First-principles data

| Compound | Case | Theory | Remark | Result |
|---|---|---|---|---|
| amorphous 3:2:1 indium-gallium-zinc oxide | O atom (bonded to 3 In and 1 Ga at 1.99 to 2.28 Å), defect-free, quenched sample 8 | r2SCAN with semicore states | such values missed their lab check; a learned potential made the glass; the sign means little, as η is near 1 | ¹⁷O quadrupole coupling C_Q (eQV_zz/h) -3.13 MHz |
| amorphous In-Ga-Zn oxide (In:Ga:Zn = 2:3:1) | O atom (bonded to 1 In and 2 Ga; 3.97 Å from the defect) at interstitial H (charge +1; as a hydroxyl; nearest metals Ga at 2.5 Å, Zn at 2.6 Å, Zn at 2.8 Å, In at 2.9 Å and In at 2.9 Å) | HSE06 on r2SCAN geometries | such values missed their lab check; a learned potential made the glass | ¹⁷O quadrupole coupling C_Q (eQV_zz/h) 5.17 MHz |
| a-GaZnO (Ga:Zn = 2:1) | O atom (bonded to 3 Ga; 2.97 Å from the defect) at an O vacancy holding one H (charge -1; as H on metal; the missing O was bonded to 2 Ga and 1 Zn; nearest metals Ga at 1.8 Å, Ga at 1.9 Å, Ga at 3.1 Å, Ga at 3.1 Å and Zn at 3.3 Å) | r2SCAN meta-GGA | such values missed their lab check; a learned potential made the glass; metals trap two of the electrons | ¹⁷O quadrupole coupling C_Q (eQV_zz/h) -4.23 MHz; asymmetry parameter of the nuclear quadrupole interaction 0.72 |
| a-InGaO (In:Ga = 1:2) | O atom (bonded to 1 In and 2 Ga; to 2 In and 2 Ga without the defect; 3.15 Å from the defect) at interstitial H (charge +1; as a hydroxyl; nearest metals Ga at 2.3 Å, Ga at 2.4 Å, In at 2.8 Å, Ga at 3.0 Å and Ga at 3.0 Å) | HSE06 on r2SCAN geometries | such values missed their lab check; a learned potential made the glass | ¹⁷O quadrupole coupling C_Q (eQV_zz/h) 4.65 MHz |